First-principles data

Task: estimate the r2SCAN result for AuTi3C (Pm-3m, #221).
Answer: Ti 3d orbital occupancy per atom 2.8, normalized first moment of the occupied Ti 3d projected density of states about EF -2.23 eV, Au 5d orbital occupancy per atom 9.5, normalized first moment of the occupied Au 5d projected density of states about EF -5.10 eV, C 2p orbital occupancy per atom 3.4 and normalized first moment of the occupied C 2p projected density of states about EF -3.70 eV

Q: What does r2SCAN give for NdPd2Ge2 (I4/mmm)?
A: The Nd 5d orbital occupancy per atom is 2.1, the normalized first moment of the occupied Nd 5d projected density of states about EF is -2.35 eV, the Pd 4d orbital occupancy per atom is 9.3, the normalized first moment of the occupied Pd 4d projected density of states about EF is -3.44 eV, the Ge 4s orbital occupancy per atom is 1.3 and the normalized first moment of the occupied Ge 4s projected density of states about EF is -9.13 eV.

Task: estimate the r2SCAN+rVV10 result for CrAsS3 (Pnma, #62).
Answer: Cr 3d orbital occupancy per atom 4.7, Cr 3d-band center vs. VBM (occupied states) -2.06 eV, As 4s orbital occupancy per atom 1.8, As 4s-band center vs. VBM (occupied states) -10.64 eV, As 4p orbital occupancy per atom 2.6 and S 3p orbital occupancy per atom 4.5

Task: estimate the r2SCAN result for Ti4AsPN2 (P-6m2, #187).
Answer: Ti 3d orbital occupancy per atom 2.8, normalized first moment of the occupied Ti 3d projected density of states about EF -2.88 eV, As 4s orbital occupancy per atom 1.6, normalized first moment of the occupied As 4s projected density of states about EF -11.64 eV, As 4p orbital occupancy per atom 3.7 and normalized first moment of the occupied As 4p projected density of states about EF -3.65 eV

Q: What does r2SCAN give for TlPd5As (P4/mmm, #123)?
A: The As 4s orbital occupancy per atom is 1.5, the normalized first moment of the occupied As 4s projected density of states about EF is -12.51 eV, the As 4p orbital occupancy per atom is 3.4 and the normalized first moment of the occupied As 4p projected density of states about EF is -4.96 eV.

Task: estimate the r2SCAN+rVV10 result for C6H8CuN10O2 (P21/c, #14).
Answer: N 2p orbital occupancy per atom 3.4, N 2p-band center vs. VBM (occupied states) -5.04 eV, H 1s orbital occupancy per atom 0.6 and H 1s-band center vs. VBM (occupied states) -6.02 eV

Q: What does r2SCAN+rVV10 give for OsCs2O5 (Fmm2, #42)?
A: The Cs 5p orbital occupancy per atom is 5.9, the Cs 5p-band center vs. VBM (occupied states) is -6.28 eV, the Os 5d orbital occupancy per atom is 4.6, the Os 5d-band center vs. VBM (occupied states) is -5.51 eV, the O 2p orbital occupancy per atom is 4.8 and the O 2p-band center vs. VBM (occupied states) is -2.22 eV.

Task: estimate the r2SCAN result for Ga2AuAgCa (Imm2, #44).
Answer: Ag 4d orbital occupancy per atom 9.8, normalized first moment of the occupied Ag 4d projected density of states about EF -5.17 eV, Au 5d orbital occupancy per atom 9.7, normalized first moment of the occupied Au 5d projected density of states about EF -4.97 eV, Ga 4s orbital occupancy per atom 1.3 and normalized first moment of the occupied Ga 4s projected density of states about EF -6.48 eV

Q: What does r2SCAN give for Ga3Ni4Ta (R-3m, #166)?
A: The Ta 5d orbital occupancy per atom is 4.1, the normalized first moment of the occupied Ta 5d projected density of states about EF is -3.33 eV, the Ni 3d orbital occupancy per atom is 8.9, the normalized first moment of the occupied Ni 3d projected density of states about EF is -2.34 eV, the Ga 4s orbital occupancy per atom is 1.1 and the normalized first moment of the occupied Ga 4s projected density of states about EF is -7.76 eV.

Task: estimate the r2SCAN result for vanadium disilicide (Fddd, #70).
Answer: V 3d orbital occupancy per atom 4.3, normalized first moment of the occupied V 3d projected density of states about EF -2.22 eV, Si 3p orbital occupancy per atom 2.8 and normalized first moment of the occupied Si 3p projected density of states about EF -4.98 eV

Q: What does r2SCAN give for RbAs2F7 (P1, #1)?
A: The Rb 4p orbital occupancy per atom is 6.0, the Rb 4p-band center vs. VBM (occupied states) is -7.95 eV, the As 4s orbital occupancy per atom is 1.5, the As 4s-band center vs. VBM (occupied states) is -6.29 eV, the As 4p orbital occupancy per atom is 1.3 and the As 4p-band center vs. VBM (occupied states) is -3.92 eV.

Task: estimate the r2SCAN result for Zr3Y4O12 (P-1, #2).
Answer: Y 4d orbital occupancy per atom 1.2, Y 4d-band center vs. VBM (occupied states) -2.32 eV, Zr 4d orbital occupancy per atom 1.7, Zr 4d-band center vs. VBM (occupied states) -2.76 eV, O 2p orbital occupancy per atom 4.9 and O 2p-band center vs. VBM (occupied states) -1.72 eV

Q: What does r2SCAN+rVV10 give for C6H15ClN2S (P-1)?
A: The S 3p orbital occupancy per atom is 4.4, the S 3p-band center vs. VBM (occupied states) is -1.15 eV, the Cl 3p orbital occupancy per atom is 5.7 and the Cl 3p-band center vs. VBM (occupied states) is -1.08 eV.

Q: What does r2SCAN give for Fe4Zr3Ge2 (P-62m, #189)?
A: The Zr 4d orbital occupancy per atom is 3.2, the normalized first moment of the occupied Zr 4d projected density of states about EF is -2.24 eV, the Fe 3d orbital occupancy per atom is 6.7, the normalized first moment of the occupied Fe 3d projected density of states about EF is -2.45 eV, the Ge 4s orbital occupancy per atom is 1.3 and the normalized first moment of the occupied Ge 4s projected density of states about EF is -9.23 eV.

Task: estimate the r2SCAN result for PdBiTeO6 (P-31c, #163).
Answer: Te 5s orbital occupancy per atom 0.7, Te 5s-band center vs. VBM (occupied states) -10.86 eV, Te 5p orbital occupancy per atom 1.3, Te 5p-band center vs. VBM (occupied states) -6.86 eV, O 2p orbital occupancy per atom 5.0 and O 2p-band center vs. VBM (occupied states) -4.18 eV

Task: estimate the r2SCAN result for Cs2CdGe (Cmcm).
Answer: Ge 4p orbital occupancy per atom 4.0 and Ge 4p-band center vs. VBM (occupied states) -1.12 eV